Calculated properties

Task: estimate the harmonic transition-state theory on r2SCAN+rVV10//rev-vdW-DF2 result for the reaction IrCp(CO)2* + O* → Ir(CO)2* + cyclo[CH(O)CHCHCHCH]* on Ir(211) (remark: the same calculation in rev-vdW-DF2 missed its lab check on barriers; a much lower path may exist; only an estimate, as no saddle converged).
Answer: log10 of the backward rate constant in s⁻¹ (300 °C, per site at unit coverages) -8.7

Q: What does HSE06 on r2SCAN+rVV10 geometries give for wurtzite Zn0.67Mg0.33O with Sr on 8.33% of the cation sites (stress-free, one quasi-random Zn28Mg16Sr4O48 cell, uniform polarization reversal through the layered hexagonal structure)?
A: The computed band gap (at the transition state) is 3.26 eV.

Q: What does RPBE-D3//r2SCAN+rVV10 give for H2O adsorbed on bare β-Si3N4(0001) (coverage 0.67 per nm², intact) (remark: not checked against measurements; the search probably missed a loosely bound state; the surface is metastable, as it has a lower form; at best metastable, as a reacted form is lower in r2SCAN+rVV10)?
A: The adsorption energy (negative if bound) is 1.29 eV.

Task: estimate the PBE0-D3(BJ) on r2SCAN+rVV10 geometries result for the reaction Si-CH3 + HF → Si-F + CH4 of one molecule with one Si-CH3 bond in porous organosilicate glass (SiCOH) with a CH3:Si ratio of 2:3 (Si27C18O45H54 model) (at one 1.84 Å bond picked as typical, with the attacked Si bonded to 3 O and 1 C, and the leaving C to 3 H and 1 Si at angles of 111°, 111° and 111° to the bond) (remark: the glass is a bond-switching model).
Answer: computed gap of the cell at Γ (before the molecule comes) 7.82 eV, computed gap of the cell at Γ (with the molecule beside it, before it reacts) 7.90 eV, computed gap of the cell at Γ (at the transition state) 7.76 eV and computed gap of the cell at Γ (in the product) 7.83 eV

Q: What does r²SCAN give for Mn incorporated on the Ga sublattice neighboring the H interstitial in GaN (charge 0, C3v symmetry, atom: the defect's H, with 1 N and 1 Mn as neighbours)?
A: The single-atom (Einstein) wavenumber (stiffest axis, with all other atoms held) is 3302 cm-1, the single-atom (Einstein) wavenumber (middle axis, with all other atoms held) is 674 cm-1 and the single-atom (Einstein) wavenumber (softest axis, with all other atoms held) is 672 cm-1.

Task: estimate the B2GP-PLYP-D3(BJ)//ωB97X-D3(BJ) result for the gas-phase dissociative ionization e⁻ + InMe3(OH2) → InMe3⁺ + H2O + 2 e⁻ (remark: not checked against measurements).
Answer: thermochemical threshold energy at 0 K 8.33 eV

Q: What does ωB97M-V//ωB97X-D3(BJ) give for the gas-phase dissociative electron attachment e⁻ + MoO2Cl2(OH2) → MoO2Cl(OH2)⁻ (as loosely held pieces) + Cl (remark: not checked against measurements; a ground state's spin is unsure)?
A: The thermochemical threshold energy at 0 K is 1.42 eV.

Task: estimate the r2SCAN+rVV10 result for the reaction Si-N + H2O → Si-OH + H-N of one molecule with one Si-N bond in SiOCN glass (H atomic fraction 11%, model stoichiometry Si40O40N18C10H14) (at one 1.72 Å bond picked as typical, with the attacked Si bonded to 2 O and 2 N, and the leaving N to 3 Si at angles of 122° and 127° to the bond, at the transition state) (remark: the glass is a bond-switching model; the attacked bond doesn't fully break).
Answer: Bader charge of the attacked Si 3.19 e, Bader charge of the leaving N -2.14 e, Bader charge of the molecule's O -1.34 e and Bader charge of the transferred H 0.54 e

Task: estimate the r2SCAN+rVV10 result for the reaction Ru(tmm)(CO)3 → Ru(tmm)(CO)2* + CO (Ru(tmm)(CO)3 = tricarbonyl(trimethylenemethane)ruthenium) at a full inhibitor layer of trimethoxy(propyl)silane (bound by Si(nPr)(OMe)3 + H* → SiC5H13O2* + CH4O; 2.3 per nm²), less one molecule per cell, on hydroxylated monoclinic ZrO2(-111) facet bearing 4.5 bridging OH groups per square nanometer (1.33 nm² cell) (remark: not checked against measurements).
Answer: transition-state energy (relative to the separated reactants) 0.83 eV, activation barrier (from the adsorbed state) 1.93 eV, shift of the transition-state energy by the inhibitor (inhibited less uninhibited surface, each at its best site) 0.13 eV, reaction energy (from the separated reactants to the adsorbed products) 0.74 eV and reaction energy (from the separated reactants to the separated products) 0.75 eV

Task: estimate the r2SCAN ΔSCF on r2SCAN+rVV10 geometries result for a surface Zn atom (bonded to H and 3 O; 3.4 Å below the adsorbate-free surface's top heavy atom) beside intact adsorbed SiHCl3 on a-InGaZnO4 with OH coverage of 6.9 nm⁻² (coverage 0.86 per nm²) (remark: its lab check passed, but had no case like this; one small patch, and a learned potential made the glass; the surface is metastable, as it has a lower form; at best metastable, as a reacted form is lower; a bond of the surface opens).
Answer: core-level Zn 2p3/2 binding-energy shift (relative to the substrate's own line) 0.24 eV, initial-state part of the Zn 2p3/2 shift (relative to the substrate's own line) 0.39 eV and final-state (screening) part of the Zn 2p3/2 shift (relative to the substrate's own line) -0.15 eV

Q: What does rev-vdW-DF2//r2SCAN+rVV10 give for (2,4-dimethylpentadienyl)(ethylcyclopentadienyl)ruthenium adsorbed on a full inhibitor layer of trimethoxy(propyl)silane (bound by Si(nPr)(OMe)3 → SiC6H15O3* + ½ H2; 1.9 per nm²) on Ru (0001), bare (1.57 nm² cell) (remark: not checked against measurements)?
A: The molecular adsorption energy (negative if bound) is -0.63 eV.

Q: What does r²SCAN give for an In atom (neighbours O at 2.15, 2.18, 2.20, 2.20, 2.28 and 2.32 Å; nearest metal In at 3.18 Å; 3.63 Å from the defect) at interstitial H (charge +1; as a hydroxyl; nearest metals In at 2.5 Å, In at 2.6 Å, In at 2.6 Å, In at 2.9 Å and In at 3.1 Å) in amorphous In-Ga-Zn-O (In:Ga:Zn = 10:1:1) (remark: not checked against measurements; a learned potential made the glass; without the cell's charged background, about 0.2 eV higher per unit of positive charge; with the core hole its sign may differ)?
A: The initial-state In 1s binding-energy shift (relative to its element's mean in the defect-free film) is -0.04 eV and the initial-state In 1s binding-energy shift (relative to the same atom without the defect) is -0.22 eV.